Crystal, Space group, System, Theory, Remark, Result
tetragonal GaAgS2, -, "Bi dopant on an Ag site, 1 out of 8", HSE, "doubtful: the cells may differ in a second way, such as a distortion that only some of them made, so their differences needn't come from the stated change", "⟨dNN⟩ (dopant site, 4-fold coordination) 2.780 Å"
La4Y2O9, P1, "S substituting for O (site 8 of 9), 1 in 18", HSE, -, "⟨dNN⟩ (dopant site, 4-fold coordination) 2.873 Å; ΔV_atom/V_atom 5.992 %"
Cu2C3S3, P-1, "Ca substituting for Cu (site 2 of 3), 1 in 8", GGA-PBEsol, -, "⟨dNN⟩ (dopant site, 4-fold coordination) 2.787 Å; ΔV_atom/V_atom -0.807 %"
PdCa4N2, "Cmcm, No. 63", "Sc dopant on a Ca site (4-fold site), 1 out of 16", r²SCAN, "doubtful: the cells may differ in a second way, such as a distortion that only some of them made, so their differences needn't come from the stated change", "⟨dNN⟩ (dopant site, 4-fold coordination) 2.449 Å"
Ag2MgSiSSe3, "Cm, No. 8", "Au dopant on an Ag site, 1 out of 8", r²SCAN, doubtful: a label or description may not fit the structure that was computed, "⟨dNN⟩ (dopant site, 4-fold coordination) 2.742 Å"
Cu4NaS4, "P-3m1, No. 164", "I dopant on a S site (next to 4 Cu), x_I = 25%", GGA-PBEsol, -, "⟨dNN⟩ (dopant site, 4-fold coordination) 2.825 Å; ΔV_atom/V_atom 12.08 %"
Zn8Se3Te5, "P3m1, No. 156", "Cl dopant on a Se site (site 3 of 3), 1 out of 9", GGA-PBEsol, "doubtful: the k-mesh, or the interpolation on it, may be too coarse", "⟨dNN⟩ (dopant site, 4-fold coordination) 2.661 Å"
CoMgO3, "R-3, No. 148", "N dopant on an O site, 1 out of 24", r²SCAN, doubtful: the result may have an error that comes from the set-up or the analysis, "⟨dNN⟩ (dopant site, 4-fold coordination) 1.995 Å"
Mg3N2, Ia-3, "Be substituting for Mg, 1 in 24", r²SCAN, doubtful: the result may have an error that comes from the set-up or the analysis, "⟨dNN⟩ (dopant site, 4-fold coordination) 1.978 Å"
8H-SiC, -, "Br dopant on a C site (site 3 of 4), x_Br = 12.5%", r²SCAN, -, "⟨dNN⟩ (dopant site, 4-fold coordination) 2.870 Å; ΔV_atom/V_atom 16.70 %"
GeSe2, "Fdd2, No. 43", "Sc dopant on a Ge site (site 1 of 2), 1 out of 12", r²SCAN, -, "⟨dNN⟩ (dopant site, 4-fold coordination) 2.674 Å; ΔV_atom/V_atom -0.155 %"
ZnTe, "P6422, No. 181", "Sn dopant on a Zn site, 1 out of 12", HSE, "doubtful: the cells may differ in a second way, such as a distortion that only some of them made, so their differences needn't come from the stated change", "⟨dNN⟩ (dopant site, 4-fold coordination) 3.034 Å"
Al2NaKSi2, "P4mm, No. 99", "Sn dopant on an Al site, 1 out of 16", r²SCAN, -, "⟨dNN⟩ (dopant site, 4-fold coordination) 2.675 Å"
Cu2SiS3, "Cmc21, No. 36", "Sb dopant on a Cu site, 1 out of 12", r²SCAN, -, "⟨dNN⟩ (dopant site, 4-fold coordination) 2.655 Å; ΔV_atom/V_atom 3.635 %"
Cu3AsS4, "P-43m, No. 215", "Pt dopant on a Cu site, 1 out of 12", r²SCAN, -, "⟨dNN⟩ (dopant site, 4-fold coordination) 2.317 Å; ΔV_atom/V_atom 1.110 %"
4H-ZnS, P63mc, "I substituting for S (site 2 of 2), 1 in 16", r²SCAN, "doubtful: the cell, or its vacuum, may be too small for this result", "⟨dNN⟩ (dopant site, 4-fold coordination) 2.871 Å; ΔV_atom/V_atom 3.276 %"